[revPBE] BaSr2Zn3O6 [C2, #5]: electron effective mass = 0.36 m_e
[SCAN] LaBiAl2O6 [I-42m, #121], at p = 1.5 GPa: electron effective mass = 0.30 m_e
[DFT-PBEsol] cubic PbHfO3 [Pm-3m], at 2 GPa: electron effective mass = 0.27 m_e
[DFT-PBEsol] HfZrGe2O8 [I-4, #82]: electron effective mass = 0.80 m_e
[DFT-PBE] Be3MgO4 [Pm, #6]: electron effective mass = 0.50 m_e
[DFT-PBEsol] ordered Cd0.25Zn0.75Te [Amm2, #38]: electron effective mass = 0.08 m_e
[DFT-PBEsol] ZrSiC2 [P63mc], -1% biaxial strain in the (10-10) plane (remark: doubtful: the k-points may have missed a band edge, or a crossing of bands): electron effective mass = 0.22 m_e
[DFT-PBEsol] Zn2HfSnO6 [R3, #146]: electron effective mass = 0.29 m_e
[DFT (LDA)] Mg2Sc2AlGaO8 [Pm, #6]: electron effective mass = 0.46 m_e
[PBE+D3(BJ)] AuGaCl4 [C2/m, #12]: electron effective mass = 0.43 m_e
[SCAN] In2Ga3AlP6 [Cm, #8]: electron effective mass = 0.19 m_e
[DFT-PBEsol] Al3P2As [Imm2] (remark: doubtful): electron effective mass = 0.32 m_e
[revPBE] WMoSe2Te2 [P-6m2], +1.5% biaxial strain in the (0001) plane (remark: doubtful: the gap is so narrow that the bands may be inverted): electron effective mass = 0.63 m_e
[DFT-PBEsol] Na3GaF6 [Fm-3m, #225], in the Na3InF6 lattice: electron effective mass = 0.56 m_e
[PBEsol+U+D3(BJ)] Ag3Cu5O4 [C2, #5]: electron effective mass = 1.32 m_e
[DFT-PBEsol] SnWO5 [I4mm] (remark: doubtful): electron effective mass = 1.09 m_e
[DFT-PBEsol] PbAl2TiO6 [P4/mmm, #123] (remark: doubtful): electron effective mass = 1.10 m_e
[DFT (r2SCAN)] ordered Sn0.25Ge0.125Si0.625 [P-42m, #111]: electron effective mass = 0.14 m_e
[DFT-PBEsol] Rb2PbO3 [Cmcm, #63]: electron effective mass = 0.42 m_e
[AM05] ordered Si0.75Ge0.25O2 [C2, #5]: electron effective mass = 0.67 m_e
[DFT-PBEsol] SrGeO3 [R32, #155]: electron effective mass = 0.34 m_e
[DFT-PBE] ZrPtGe [F-43m, #216]: electron effective mass = 1.10 m_e
[vdW-DF] AlNbO4 [P-4m2, #115], at p = 20 GPa (remark: doubtful): electron effective mass = 0.76 m_e
[DFT (LDA)] Al2SeS [R3m], at 3 GPa: electron effective mass = 0.38 m_e
[DFT (LDA)] ordered AlP0.25As0.75 [Cm, #8] (remark: doubtful): electron effective mass = 0.33 m_e
[DFT-PBE] ordered Rb0.5Li0.5F [C2/c, #15], +1% [100] uniaxial strain: electron effective mass = 0.54 m_e
[DFT-PBEsol] La2PbS4 [I-42d, #122]: electron effective mass = 0.47 m_e
[DFT-PBEsol] Pb3TiZr2O9 [Cmmm, #65]: electron effective mass = 0.53 m_e
[DFT-PBE] rhombohedral LaFeO3 [R-3c] (remark: doubtful): electron effective mass = 1.78 m_e
[PW91] Sr2TiSnO6 [Pmm2]: electron effective mass = 1.17 m_e
[DFT-PBEsol] AlInO3 [R3c]: electron effective mass = 0.29 m_e
[RPBE] Bi2S3 [Pnma], on the lattice of Bi2Se3: electron effective mass = 0.39 m_e